Relaxed structures from a DFT study of interstitial C near the interface of amorphous Al2O3 on amorphous InGaZn4O7

They can include metastable forms and reference structures, such as a clean host or a free molecule. Learned potentials proposed many of the starting structures, and made any amorphous part.

A periodic cell (Al104CGa22In22O310Zn88, charge +2), relaxed in HSE06:
547
Lattice="11 11 0 -11 11 0 0 0 25.5228" pbc="T T T"
Zn 3.574 4.406 0.047
Al -7.385 12.345 0.001
Zn 3.617 15.405 0.013
Al 3.64 12.339 0.074
Zn 0.578 1.384 0.174
O -2.444 7.747 0.18
O -5.465 14.924 0.174
O 5.551 14.913 0.169
O -2.443 18.728 0.169
Al -0.303 4.62 0.335
Zn 2.241 6.997 0.359
Zn -0.488 7.922 0.417
Zn -5.925 8.632 0.369
Zn 5.094 8.628 0.377
Zn 0.549 12.245 0.358
Al -0.33 15.568 0.373
Zn 2.184 18.019 0.396
Zn -0.492 18.839 0.383
Ga -4.366 11.479 0.498
Ga 6.651 11.489 0.505
O -4.038 9.702 0.576
O 7.006 9.717 0.569
In -3.431 5.813 0.675
O -7.822 8.837 0.747
In -3.449 16.797 0.679
O 3.203 8.852 0.752
O 2.995 5.631 1.421
O -4.999 7.188 1.407
O 6.014 7.187 1.415
Zn -2.4 13.277 1.45
Zn 8.627 13.293 1.416
O 2.991 16.604 1.361
O -7.058 12.858 1.663
O 3.976 12.86 1.719
O -0.555 1.564 1.807
O -0.606 12.529 1.918
O -3.227 3.969 2.062
O -0.134 4.502 2.117
O 0.861 7.622 2.086
In -3.268 8.438 2.117
In 7.748 8.442 2.112
O -4.154 12.355 2.099
O 6.875 12.353 2.11
O -3.241 14.972 2.088
O 0.869 18.564 2.056
O -0.157 15.493 2.159
In -5.3 14.187 2.265
In 5.73 14.19 2.277
Zn 4.458 6.527 2.384
Zn 4.452 17.508 2.352
Zn 1.363 5.721 2.566
O -2.365 6.576 2.554
Zn -8.66 8.904 2.606
Zn 2.364 8.919 2.608
Zn 1.381 16.672 2.571
O -2.324 17.592 2.566
Zn 10.714 10.901 2.781
Zn -0.261 10.867 2.892
O -1.468 20.362 2.933
O -1.485 9.351 2.974
O -9.327 10.694 2.99
O 1.69 10.707 2.95
Ga -7.953 11.963 3.026
Zn 0.338 2.806 3.141
Ga 3.055 11.96 3.071
Zn 0.327 13.792 3.193
O 4.873 4.876 3.305
O 4.861 15.87 3.298
Zn -0.505 7.701 3.54
Zn -0.528 18.677 3.495
In -2.064 4.82 3.635
O -7.225 7.9 3.586
O 3.79 7.925 3.613
O -4.065 9.556 3.643
O 6.95 9.573 3.633
In -2.057 15.822 3.651
O 2.18 2.458 3.773
O -6.6 10.996 3.795
Zn -4.689 11.612 3.827
O 2.178 13.449 3.81
O 4.405 11.011 3.858
Zn 6.313 11.636 3.856
O 1.953 5.478 4.437
Zn -5.763 8.954 4.417
Zn 5.268 8.965 4.446
O -5.502 13.52 4.363
O 5.539 13.538 4.375
O 1.957 16.447 4.442
In 3.426 3.871 4.627
Ga -2.382 9.979 4.611
Ga 8.639 10.004 4.581
In 3.447 14.853 4.638
O -0.793 3.396 4.679
O -0.795 14.389 4.723
Zn -5.249 5.718 4.824
O -0.735 11.128 4.839
O 10.264 11.161 4.768
Zn -5.25 16.734 4.829
O 0.929 19.373 4.797
O 0.911 8.382 4.869
O -1.048 6.308 5.018
O -1.034 17.298 5.037
Zn 2.602 7.328 5.074
Zn 2.605 18.296 5.054
Zn -10.003 10.322 5.21
O -3.428 5.008 5.278
O -3.349 11.409 5.337
O -3.428 16.023 5.28
Zn 0.947 10.295 5.402
O 7.665 11.412 5.359
O -4.659 7.368 5.554
O 6.346 7.377 5.564
In 0.38 4.839 5.723
Zn -6.712 11.549 5.659
Zn 4.274 11.504 5.734
O -2.094 8.617 5.816
In 0.387 15.838 5.757
O -2.071 19.62 5.764
Ga -2.888 6.844 5.903
Zn -1.581 12.553 5.916
Zn 9.411 12.55 5.917
Ga -2.881 17.868 5.918
O 4.635 4.649 6.073
O -8.566 11.277 6.13
O 4.647 15.637 6.082
O -5.995 9.747 6.184
O 5.054 9.745 6.221
O 2.424 11.258 6.228
In -4.56 14.237 6.154
In 6.447 14.22 6.193
In -0.244 18.945 6.54
In -0.269 7.91 6.6
O 1.806 3.606 6.652
O 1.809 14.622 6.71
O 3.245 7.73 6.847
O 3.253 18.699 6.822
Zn -4.4 10.784 6.877
Zn 6.632 10.791 6.915
Zn 1.525 1.683 6.983
O -5.607 12.46 7.009
O 5.384 12.458 7.048
Zn 1.541 12.7 7.056
O -2.818 13.456 7.111
Zn -5.649 8.125 7.212
Zn 5.35 8.122 7.23
O 8.188 13.451 7.154
Zn -8.125 9.613 7.3
O 0.553 6.151 7.427
O 0.745 9.494 7.429
Zn 2.847 9.601 7.43
O 0.539 17.198 7.439
O 0.786 20.508 7.357
O -0.289 1.485 7.565
O -0.284 12.484 7.596
O -2.271 6.862 7.723
O -2.298 17.913 7.747
Zn 4.671 5.11 7.963
Zn 4.682 16.127 7.959
Zn 2.32 6.805 8.237
O -4.758 15.033 8.175
O 6.241 15.032 8.206
Zn 2.318 17.824 8.232
O -4.244 9.608 8.396
O 6.779 9.617 8.439
Zn -1.288 2.851 8.546
Ga 1.956 3.85 8.505
O 5.588 6.748 8.542
O -5.39 6.752 8.528
Zn -6.776 12.186 8.538
Zn -1.303 13.87 8.494
Zn 0.056 21.819 8.543
Zn 0.062 10.838 8.638
Zn 4.241 12.216 8.606
Ga 1.969 14.872 8.565
Zn -4.034 13.329 8.732
Zn -3.688 5.604 8.832
Zn 7.001 13.361 8.811
Zn -3.712 16.639 8.788
O -7.143 10.293 8.852
O 3.833 10.329 8.95
O -8.437 13.137 8.856
O 2.561 13.156 8.93
Zn -0.755 5.707 8.977
Zn -0.775 16.768 8.968
O 3.101 5.132 9.101
In -2.678 8.481 9.093
O 3.121 16.172 9.125
In 8.318 8.488 9.211
O -2.218 15.473 9.263
O 0.398 4.003 9.431
O -2.213 4.441 9.358
O 0.396 15.076 9.446
O -1.501 10.101 9.637
O 9.565 10.107 9.662
O 2.192 18.801 9.838
O 2.334 7.749 9.86
O -5.316 12.375 9.889
Zn -5.3 10.22 10.033
O 5.706 12.399 9.961
O -2.447 13.029 10.037
Zn 5.665 10.214 10.05
O 8.594 13.014 10.098
O -9.783 10.993 10.16
O -0.558 7.132 10.272
O 1.148 10.969 10.271
O -3.451 7.083 10.402
Zn -5.441 7.252 10.394
Zn 5.512 7.264 10.406
O -0.701 18.123 10.386
O -3.49 18.063 10.467
In -8.129 9.613 10.586
In 2.829 9.616 10.708
Ga -2.466 11.335 10.724
Ga 8.568 11.319 10.752
In -8.839 12.726 10.937
In 2.139 12.694 11.004
Ga -2.593 14.686 10.969
Ga -2.573 3.67 11.122
Ga 1.08 7.256 11.076
Ga 0.981 18.285 11.077
Zn 3.423 5.103 11.192
O -6.255 8.825 11.173
O 4.742 8.836 11.236
Zn 3.504 16.126 11.19
O 7.23 10.244 11.252
O -3.838 10.361 11.324
Ga -5.605 13.44 11.344
O -4.385 14.832 11.328
Zn -0.078 21.124 11.302
Zn 0.376 4.374 11.412
Zn -0.257 9.912 11.364
Ga 5.397 13.478 11.411
O -7.296 14.178 11.442
O 6.614 14.885 11.383
Zn 0.403 15.399 11.417
O 3.701 14.207 11.501
Zn -2.026 6.973 11.737
O -7.529 11.3 11.72
O 3.476 11.322 11.824
O -1.431 15.832 11.822
O -1.418 4.938 11.86
O 4.887 6.121 11.93
Zn -2.127 17.846 11.874
O -6.042 6.157 11.959
O 1.709 16.807 12.022
O 0.637 2.566 12.088
O 1.681 5.753 12.051
O 1.187 8.812 12.051
O -1.292 11.365 12.122
O 0.988 19.795 12.093
O 9.687 11.235 12.228
O 0.684 13.639 12.154
O -1.586 8.669 12.657
Zn -4.517 5.305 12.793
Zn -4.672 16.185 12.754
O -2.526 2.599 12.893
Zn 4.724 7.84 12.973
Zn -6.205 7.92 12.957
Zn -3.228 9.654 13.022
Zn 7.645 9.683 13.011
O -2.487 13.678 13.049
Ga -0.853 1.846 13.058
O -5.387 12.594 13.073
O 5.622 12.632 13.143
Ga -0.809 12.84 13.06
Al -6.916 11.56 13.322
Al 4.075 11.587 13.434
O -2.012 19.298 13.386
O -2.996 6.269 13.614
O -3.099 17.006 13.568
Zn 0.028 8.617 13.719
Zn -1.317 5.334 13.809
Zn -1.791 15.641 13.753
O 3.081 18.609 13.848
Zn -0.099 19.545 13.765
O 3.003 7.564 13.875
Al 2.075 17.155 13.874
Al 2.02 6.09 14.04
Zn 1.483 2.76 14.139
O -4.604 8.421 14.081
O 6.294 8.369 14.074
O -7.911 12.69 14.113
Ga -3.917 13.251 14.148
Ga 7.11 13.413 14.123
Zn -6.724 14.23 14.074
Zn 4.277 14.32 14.094
O 2.744 4.461 14.232
O -6.737 10.055 14.233
O 3.119 12.761 14.211
Zn 1.481 13.782 14.202
O 0.262 6.722 14.264
O -4.824 14.955 14.33
O 2.718 15.546 14.301
O -0.334 3.871 14.403
O 4.193 10.054 14.366
O 0.174 12.233 14.412
O 6.193 15.07 14.351
O 0.487 17.782 14.41
O 0.063 1.332 14.489
O -0.347 14.81 14.519
O 7.168 10.682 14.631
O -3.783 10.781 14.604
Al -3.248 18.44 14.672
O 1.203 20.738 14.696
Al -8.171 9.056 14.835
Al 2.852 8.951 14.94
O 1.238 9.667 14.886
Al -3.416 7.371 14.963
Al -5.224 9.838 15.234
Al 5.756 9.776 15.259
Al -10.666 11.017 15.535
Al 0.369 11.046 15.609
O -1.949 7.871 15.835
O -3.151 12.93 15.841
O 7.846 12.893 15.762
O 9.693 10.345 15.924
O 4.4 5.692 16.011
O 1.881 6.037 16.017
O -1.282 10.463 16.023
Al 8.131 11.173 15.99
Al -5.045 15.818 15.972
O -4.118 17.448 16.013
Al -0.19 3.831 16.122
Al 3.008 4.427 16.147
Al 0.248 6.739 16.079
Al -2.878 11.211 16.05
O -6.453 14.229 16.121
Al 5.945 15.8 16.068
O 4.391 16.653 16.145
O -2.059 18.688 16.127
O -4.176 6.418 16.207
O 4.584 14.227 16.153
Al -0.192 14.897 16.236
Al 2.998 15.441 16.219
Al 0.434 17.715 16.183
O 1.528 3.269 16.272
O 1.528 14.312 16.336
O 2.002 17.026 16.389
O -7.785 8.817 16.482
O -5.646 11.222 16.538
O -0.848 5.47 16.619
O 3.211 8.422 16.573
O 5.322 11.197 16.593
O -0.813 16.528 16.637
O -4.637 8.94 16.664
O 6.307 8.939 16.715
O -3.461 15.331 16.891
Al -2.574 16.943 16.919
O -3.544 4.199 16.96
Al -1.264 8.973 16.988
O -10.102 11.54 17.039
Al -1.214 19.953 17.015
O 0.354 8.221 17.087
O 0.913 11.643 17.093
Al -6.145 12.825 17.122
Al 4.875 12.817 17.144
O 0.422 19.283 17.062
O -1.108 2.914 17.244
Al 3.513 6.5 17.38
O -1.083 13.982 17.387
Al 1.62 1.997 17.524
Al -2.404 5.412 17.549
Al 8.028 13.575 17.481
Al -2.983 13.713 17.494
Al 1.675 13.068 17.592
Al 3.503 17.319 17.59
O 7.759 11.019 17.736
Al 2.044 19.833 17.737
Al -4.576 7.477 17.758
Al 6.406 7.532 17.799
Al 1.964 8.671 17.806
O -3.286 10.975 17.768
O 3.105 4.745 17.933
O -7.705 12.569 17.943
Al -4.948 10.257 17.954
Al 6.1 10.278 17.981
O 3.33 12.579 18.008
O -4.801 13.475 18.147
O 3.135 15.592 18.123
O 6.249 13.36 18.18
O 5.043 6.589 18.419
O -5.911 6.527 18.453
O -3.207 17.573 18.459
O -3.194 6.638 18.561
O 2.442 7.225 18.622
O 2.585 18.415 18.63
O -1.531 9.416 18.68
O -1.46 20.505 18.679
O 2.267 10.07 18.796
O 1.115 2.947 18.929
O -8.776 10.134 18.889
O -5.06 8.838 19.043
O 1.157 13.957 19.045
Al -0.772 3.109 19.105
O -1.781 4.619 19.094
O 6.035 8.847 19.099
O -2.284 12.941 19.077
O 8.8 12.947 19.079
Al -2.11 11.139 19.226
Al 8.965 11.19 19.237
Al -0.718 13.845 19.192
O -5.886 11.202 19.307
Al 3.397 11.35 19.269
Al -7.649 11.424 19.286
O 5.152 11.159 19.363
O -1.285 15.779 19.449
Al 2.532 4.191 19.476
O 0.5 17.136 19.461
Al -5.218 14.11 19.714
Al 5.98 14.058 19.744
Al 2.781 14.962 19.725
Al 5.218 5.922 20.047
O -4.46 15.711 20.006
C -0.126 16.234 20.005
O -4.442 4.694 20.084
O 1.172 5.314 20.061
Al -5.721 5.915 20.072
Al -0.964 8.558 20.092
O -0.345 11.224 20.15
O -7.017 14.12 20.099
Al -2.834 16.73 20.074
Al -1.007 19.623 20.11
Al -2.753 5.668 20.15
O 0.774 8.476 20.208
O 4.209 13.96 20.185
O 0.718 19.564 20.211
O -0.323 0.334 20.284
Al 2.069 6.974 20.328
Al 1.185 10.214 20.301
Al 2.002 18.266 20.281
Al -9.818 10.281 20.436
O -1.882 18.201 20.44
O -1.613 7.034 20.478
O 3.638 16.538 20.541
O 3.609 5.58 20.627
Al -5.941 8.648 20.552
Al 5.095 8.616 20.577
O -3.24 10.812 20.582
O 7.843 10.779 20.582
O 2.462 11.413 20.783
O -8.534 11.517 20.828
O -0.462 3.077 20.95
Al 6.198 11.286 20.877
Al -4.886 11.359 20.851
O 3.369 8.323 20.973
O -7.666 8.376 20.994
O -0.515 13.714 21.001
O -5.069 13.082 21.142
O 5.908 7.122 21.173
O -5.125 7.171 21.176
O 6.196 13.03 21.183
Al 0.597 4.397 21.42
O 2.146 14.923 21.496
Al 0.408 15.077 21.511
O -5.691 9.997 21.639
Al -0.25 1.488 21.7
O -1.478 9.213 21.676
O 5.36 9.949 21.67
O -1.409 20.239 21.725
Al -0.18 12.148 21.785
Al -6.723 13.629 21.844
Al 4.595 13.545 21.886
O 2.212 3.786 22.034
O -2.59 5.58 22.027
O -2.521 16.545 21.987
O 1.81 17.612 21.987
O 1.868 6.651 22.127
Al -1.947 7.324 22.2
Al -1.985 18.302 22.199
Al -2.645 10.452 22.265
Al 8.461 10.511 22.284
Al 3.25 16.295 22.34
O -10.04 10.15 22.397
O 0.75 10.431 22.372
Al 3.309 5.329 22.496
Al -8.651 11.363 22.625
Al 2.407 11.404 22.575
O -1.734 12.031 22.608
O 9.253 12.161 22.564
Al -7.981 8.036 22.738
Al 3.027 8.049 22.738
O 4.085 12.113 22.733
O -7.019 12.155 22.796
O 4.743 15.042 22.806
O -6.265 15.076 22.809
O 1.072 1.681 22.948
O 1.213 12.798 22.914
O -0.186 4.85 22.961
O -3.369 7.945 22.991
O 7.641 7.953 23.019
O -4.172 11.321 23.01
O 6.876 11.295 23.029
Al -5.026 7.204 23.061
Al 6.003 7.201 23.08
O -0.224 15.61 23.067
O 4.208 17.747 23.086
O 4.249 6.811 23.152
O -0.538 18.436 23.227
Al -2.02 4.609 23.342
O -0.53 7.544 23.27
Al -0.43 9.372 23.393
O 3.205 9.874 23.417
Al 5.104 10.536 23.388
Al -5.933 10.556 23.374
O -3.439 14.355 23.401
O 7.569 14.407 23.406
Al -2.075 15.576 23.368
Al -0.357 20.288 23.361
O -7.725 9.816 23.468
Al 0.841 6.386 23.643
Al -3.078 12.634 23.57
Al 7.898 12.684 23.555
Al 0.846 17.295 23.582
Al 1.66 3.31 23.77
O -2.081 9.921 23.942
O 9.001 9.94 23.944
O 2.238 15.949 23.871
Al 1.601 14.227 23.955
Al -4.95 15.201 24
Al 6.062 15.244 24.008
O 2.301 5.117 24.079
O -5.268 8.832 24.072
O 5.737 8.852 24.087
O -4.457 5.9 24.205
O 1.962 7.893 24.192
O -4.402 16.852 24.169
O 1.968 18.781 24.157
Al -3.332 8.851 24.567
Al 7.719 8.889 24.568
O 3.076 13.738 24.78
O -7.971 13.759 24.755
Al -8.87 9.552 24.954
Al 2.127 9.585 24.982
O 0.415 3.209 25.101
O -1.912 4.766 25.12
O 0.307 9.566 25.073
O -5.96 11.387 25.079
O 5.047 11.389 25.087
O 0.332 20.442 25.063
O -1.936 15.726 25.155
O -2.989 12.463 25.294
O 7.998 12.489 25.275
O 0.423 14.101 25.279
O 0.36 6.183 25.409
O -8.839 11.325 25.392
O 0.386 17.085 25.368
O 2.187 11.336 25.467
